1. clean Al(111) single-crystal surface, ordered monolayer of the alkyne C8H6 (R-C≡CH → RCC* + ½ H2, R = phenyl), Γ = 3.63 molecules nm⁻², 1/cell: r2SCAN+rVV10 on rev-vdW-DF2 geometries (remark: this kind of calculation missed its lab check; such changes were mostly too negative; a thicker slab binds a little more weakly) work function change upon coating -1.13 eV
2. bare rutile TiO2(110), ordered monolayer of the phosphonic acid C11H26NO3P (R-PO(OH)2 → RPO3H* + H*, R = 11-aminoundecyl, H* on a surface anion), 2.61 molecules per nm², 1 per cell: r2SCAN+rVV10 on rev-vdW-DF2 geometries (remark: this kind of calculation missed its lab check; sensitive to the slab's thickness; such changes were mostly too negative) Φ_coated − Φ_uncoated (step in E_vac at zero band bending) -1.32 eV
3. bare (001) surface of the monoclinic polymorph of WO3, ordered monolayer of the carboxylic acid C7H5F9O2 (R-COOH → RCOO* + H*, R = 1H,1H,2H,2H-perfluorohexyl, H* on a surface anion), Γ = 1.84 molecules nm⁻², 1/cell: r2SCAN+rVV10 on rev-vdW-DF2 geometries (remark: this kind of calculation missed its lab check; such changes were mostly too negative; protons moved, so the layer isn't quite the equation's product) Φ_coated − Φ_uncoated (step in E_vac at zero band bending) -1.07 eV
4. clean Re(0001) single-crystal surface, ordered monolayer of the amine C8H19N (R-NH2 → RNH2*, R = octyl), Γ = 4.36 molecules nm⁻², 2/cell: rev-vdW-DF2 (remark: this kind of calculation missed its lab check; such changes were mostly too negative) work function change upon coating -2.86 eV
5. bare (10-10)-oriented AlN surface, ordered monolayer of the carboxylic acid C7H6O2 (R-COOH → RCOO* + H*, R = phenyl, H* on a surface anion), Γ = 3.24 molecules nm⁻², 1/cell: BEEF-vdW on rev-vdW-DF2 geometries (remark: this kind of calculation missed its lab check; such changes were mostly too negative) Φ_coated − Φ_uncoated (step in E_vac at zero band bending) -1.69 eV
6. unpassivated (110) face of rutile-structured SnO2, ordered monolayer of the thiol C11H24OS (R-SH → RS* + H*, R = 11-hydroxyundecyl, H* on a surface anion), Γ = 3.11 molecules nm⁻², 2/cell: optB88-vdW on rev-vdW-DF2 geometries (remark: this kind of calculation missed its lab check; sensitive to the slab's thickness; such changes were mostly too negative) Φ_coated − Φ_uncoated (step in E_vac at zero band bending) -1.48 eV
7. bare (100)-oriented TiC surface, ordered monolayer of the carboxylic acid C13H26O2 (R-COOH → RCOO* + ½ H2, R = dodecyl), Γ = 4.29 molecules nm⁻², 2/cell: optB88-vdW on rev-vdW-DF2 geometries (remark: this kind of calculation missed its lab check; such changes were mostly too negative; noisy by about 0.05 eV) work function change upon coating -0.47 eV
8. bare Pt(111), ordered monolayer of the phosphonic acid C12H27O3P (R-PO(OH)2 → RPO3* + H2, R = dodecyl), 3.75 molecules per nm², 1 per cell: r2SCAN+rVV10 on rev-vdW-DF2 geometries (remark: this kind of calculation missed its lab check; such changes were mostly too negative) work function change upon coating -1.32 eV
9. bare (10-10)-oriented GaN surface, ordered monolayer of the phosphonic acid C6H7O3P (R-PO(OH)2 → RPO3H* + H*, R = phenyl, H* on a surface anion), Γ = 2.43 molecules nm⁻², 2/cell: BEEF-vdW on rev-vdW-DF2 geometries (remark: this kind of calculation missed its lab check; such changes were mostly too negative; protons moved, so the layer isn't quite the equation's product) Φ_coated − Φ_uncoated (step in E_vac at zero band bending) 0.62 eV
10. clean Au(111) single-crystal surface, ordered monolayer of the amine C8H19N (R-NH2 → RNH2*, R = octyl), Γ = 5.49 molecules nm⁻², 2/cell: rev-vdW-DF2 (remark: this kind of calculation missed its lab check; such changes were mostly too negative; without the herringbone reconstruction; not every molecule is bonded to the surface) work function change upon coating -2.13 eV
11. bare Rh(111), ordered monolayer of the carboxylic acid C12H24O3 (R-COOH → RCOO* + ½ H2, R = 11-hydroxyundecyl), 4.6 molecules per nm², 2 per cell: r2SCAN+rVV10 on rev-vdW-DF2 geometries (remark: this kind of calculation missed its lab check; such changes were mostly too negative) work function change upon coating -2.15 eV
12. bare β-Ga2O3(010), ordered monolayer of the amine C12H27N (R-NH2 → RNH2*, R = dodecyl), 1.46 molecules per nm², 1 per cell: BEEF-vdW on rev-vdW-DF2 geometries (remark: this kind of calculation missed its lab check; such changes were mostly too negative) Φ_coated − Φ_uncoated (step in E_vac at zero band bending) -0.91 eV
13. bare (-111) surface of the monoclinic polymorph of HfO2, ordered monolayer of the carboxylic acid C7HF5O2 (R-COOH → RCOO* + H*, R = pentafluorophenyl, H* on a surface anion), Γ = 2.29 molecules nm⁻², 1/cell: r2SCAN+rVV10 on rev-vdW-DF2 geometries (remark: this kind of calculation missed its lab check; such changes were mostly too negative) Φ_coated − Φ_uncoated (step in E_vac at zero band bending) -0.60 eV
14. clean Ir(111) single-crystal surface, ordered monolayer of the phosphonic acid C6H7O3P (R-PO(OH)2 → RPO3* + H2, R = phenyl), Γ = 4.49 molecules nm⁻², 2/cell: BEEF-vdW on rev-vdW-DF2 geometries (remark: this kind of calculation missed its lab check; such changes were mostly too negative) work function change upon coating -1.81 eV
15. clean Ni(111) single-crystal surface, ordered monolayer of the thiol C12H23F3S (R-SH → RS* + ½ H2, R = 12,12,12-trifluorododecyl), Γ = 3.85 molecules nm⁻², 1/cell: BEEF-vdW on rev-vdW-DF2 geometries (remark: this kind of calculation missed its lab check; such changes were mostly too negative) work function change upon coating 0.17 eV
16. bare Cu(110), ordered monolayer of the thiol C12H26S (R-SH → RS* + ½ H2, R = dodecyl), 3.72 molecules per nm², 1 per cell: rev-vdW-DF2 (remark: this kind of calculation missed its lab check; without the metal adatoms that real thiolates bind; such changes were mostly too negative; a thicker slab binds a little more weakly) work function change upon coating -0.78 eV